Calculated properties

compound & symmetry & system & method & density of states within about 0.4 eV of the Fermi level [states/eV per atom] \\
\hline
ordered Sn0.25Ge0.75 & #160 & point defect Sn_i⁰, simulation box of 32 atoms & LDA & 0.171 \\